Computed values

pristine Mo(110), reaction Mo(CO)6 → Mo(CO)5* + CO* at a full inhibitor layer of 1-octanethiol (bound by OctSH → C8H17S* + ½ H2; 5.9 per nm²), less one molecule per cell,, 1.54 nm² periodic slab model | optB88-vdW//r²SCAN+rVV10 (remark: not checked against measurements; the reference layer relaxed to a lower form; the top may be a constrained point on the way into the layer) | saddle-point energy relative to the isolated reactants: 3.59 eV | inhibitor-induced shift in transition-state energy (inhibited minus uninhibited surface, each at its best site): 7.90 eV
amorphous SiO2 film surface with an areal OH density of 4.1/nm², reaction O-[C4H12NSi]* + Zr(NMe2)4 → O-Zr(NMe2)3* + [C4H12NSi]NMe2 (Zr(NMe2)4 = tetrakis(dimethylamido)zirconium) at a full inhibitor layer of bis(dimethylamino)dimethylsilane (bound by SiMe2(NMe2)2 + H* → SiC4H12N* + C2H7N; 2.1 per nm²), 1.45 nm² periodic slab model | rev-vdW-DF2//r²SCAN+rVV10 (remark: not checked against measurements; an unconfirmed saddle; one patch of a glass that a learned potential made; the slab has a lower form) | saddle-point energy relative to the isolated reactants: 1.45 eV | activation barrier from the adsorbed state: 2.09 eV
pristine Ru(0001), reaction [C6H13S]* + Ru(tmm)(CO)3 → [C6H13S]Ru(tmm)(CO)2* + CO (Ru(tmm)(CO)3 = tricarbonyl(trimethylenemethane)ruthenium) at a full inhibitor layer of hexanethiol (bound by HexSH → C6H13S* + ½ H2; 5.7 per nm²), 1.57 nm² periodic slab model | optB88-vdW//r²SCAN+rVV10 (remark: not checked against measurements; a higher saddle may lie on the way; from a constrained structure, not a true saddle) | saddle-point energy relative to the isolated reactants: 2.62 eV | activation barrier from the adsorbed state: 3.03 eV
a-Hf2Si2O5N2, reaction Si-O + H2O → Si-OH + H-O of one molecule with one Si-O bond, for a typical Si–O bond of 1.7 Å, with 3 O and 1 N neighbors on the attacked Si and 2 Si and 1 Hf on the leaving O, whose other bonds make angles of 121° and 127° with this bond | r²SCAN on r²SCAN+rVV10 geometries (remark: barely checked against measurements; a learned potential made the glass; other bonds change too; probably about 0.2 eV too low, to judge by coupled cluster on molecules; the search is unsure in glasses with a metal) | energy of the transition state with respect to the separated reactants (free molecule and glass): 2.36 eV
amorphous HfO2 film surface with an areal OH density of 6.7/nm², reaction O-H* + HfCl4 → O-HfCl3* + HCl at a full inhibitor layer of (dimethylamino)trimethylsilane (bound by SiMe3(NMe2) + H* → SiC3H9* + C2H7N; 2.5 per nm²), less one molecule per cell,, 1.19 nm² periodic slab model | HSE06-D3(BJ)//r²SCAN+rVV10 (remark: not checked against measurements; from a constrained structure, not a true saddle; one patch of a glass that a learned potential made; the products lie above the transition state) | saddle-point energy relative to the isolated reactants: -1.20 eV | inhibitor-induced shift in transition-state energy (inhibited minus uninhibited surface, each at its best site): 0.57 eV
a-Si:H with C_H = 10 at.% (simulation cell: H12Si108), reaction Si-Si + H2O → Si-OH + H-Si of one molecule with one Si-Si bond, scission of a representative 2.37 Å Si–Si bond, attacked end attached to 4 Si, leaving end to 4 Si at 90°, 96° and 116° relative to the scissile bond | r²SCAN on r²SCAN+rVV10 geometries (remark: barely checked against measurements; a learned potential made the glass; some cells of the glass have a lower form; probably about 0.2 eV too low, to judge by coupled cluster on molecules; the highest of 2 saddles; a higher saddle may lie on the way) | energy of the transition state with respect to the separated reactants (free molecule and glass): 2.88 eV
a-SiCN:H (21 at.% H, Si46N32C26H28), reaction Si-N + HF → Si-F + H-N of one molecule with one Si-N bond, attack on Si bonded to 1 H and 3 N, at one 1.77 Å bond chosen for a low-energy TS, the leaving N linking 3 Si with angles of 113° and 116° to that bond | rev-vdW-DF2 on r²SCAN+rVV10 geometries (remark: barely checked against measurements; the glass is a bond-switching model; this glass's gap and easiest reactions may be those of defects; probably about 0.2 eV too low, to judge by coupled cluster on molecules) | energy of the transition state with respect to the separated reactants (free molecule and glass): -0.19 eV | barrier to reaction from the molecule's energetically most favourable state beside the bond: 0.23 eV
amorphous Al2O3 film surface with an areal OH density of 7.2/nm², reaction O-H* + GaCl3 → O-GaCl2* + HCl, 1.11 nm² periodic slab model | r²SCAN+rVV10 (remark: this method missed its lab check on barriers; one patch of a glass that a learned potential made; other bonds change too; the saddle covers only part of the step; the slab has a lower form) | saddle-point energy relative to the isolated reactants: -0.97 eV
amorphous Ta2O5 film surface with an areal OH density of 4.7/nm², reaction [C6H5N]H* + Ru(EtCp)2 → [C6H5N]Ru(EtCp)* + EtCpH (Ru(EtCp)2 = bis(ethylcyclopentadienyl)ruthenium) at a full inhibitor layer of aniline (bound by aniline + OH* → C6H6N* + H2O; 3.9 per nm²), less one molecule per cell,, 1.27 nm² periodic slab model | rev-vdW-DF2//r²SCAN+rVV10 (remark: not checked against measurements; one patch of a glass that a learned potential made; the slab has a lower form) | saddle-point energy relative to the isolated reactants: 2.13 eV | adsorbed-product state energy with respect to the isolated reactants: 1.30 eV | reaction energy including product desorption, relative to the separated reactants: 2.25 eV
pristine W(110), reaction [S]* + Ta(NtBu)(NMe2)3 → NMe2* + [S]Ta(NtBu)(NMe2)2 (Ta(NtBu)(NMe2)3 = (tert-butylimido)tris(dimethylamido)tantalum) at a full inhibitor layer of butanethiol (bound by BuSH → C4H9* + S* + ½ H2; 2.7 per nm²), less one molecule per cell,, 1.48 nm² periodic slab model | optB88-vdW//r²SCAN+rVV10 (remark: not checked against measurements) | saddle-point energy relative to the isolated reactants: -0.74 eV | activation barrier from the adsorbed state: 0.26 eV | reaction energy including product desorption, relative to the separated reactants: 2.54 eV
a-Si3N4 with 4.3 NH2/nm² and 4.3 NH/nm², reaction [C5H9O2]* + MoO2Cl2 → Cl* + [C5H9O2]MoO2Cl at a full inhibitor layer of pivalic acid (bound by tBuCOOH + NH2* → C5H9O2* + NH3; 3.4 per nm²), less one molecule per cell,, 1.16 nm² periodic slab model | r²SCAN+rVV10 (remark: not checked against measurements; from a constrained structure, not a true saddle; its edge-sharing tetrahedra may be unusually reactive; one patch of a glass that a learned potential made; the slab has a lower form) | saddle-point energy relative to the isolated reactants: 0.41 eV | activation barrier from the adsorbed state: 1.44 eV
silicon-rich hydrogenated amorphous silicon nitride (SiN:H) with 13% H (modelled as Si52N56H16), reaction Si-N + HF → Si-F + H-N of one molecule with one Si-N bond, at one 1.71 Å bond picked as typical, with the attacked Si bonded to 1 H and 3 N, and the leaving N to 3 Si at angles of 115° and 118° to the bond | PBE0-D3(BJ) on r²SCAN+rVV10 geometries (remark: barely checked against measurements; the glass is a bond-switching model; probably about 0.2 eV too low, to judge by coupled cluster on molecules; the attacked bond doesn't fully break) | energy of the transition state with respect to the separated reactants (free molecule and glass): 1.09 eV | barrier to reaction from the molecule's energetically most favourable state beside the bond: 1.08 eV